Pt<sub>2</sub>Cu<sub>2</sub>Au<sub>3</sub> intermetallic [P-1] | DFT-r2SCAN | real part of the dielectric function at 633 nm: -8.9 | imaginary relative permittivity (2nk) at 633 nm: 19
C<sub>22</sub>H<sub>24</sub>N<sub>4</sub>NiO<sub>8</sub> [P-1] | r2SCAN+rVV10 | μ_0M_s: 0.043 T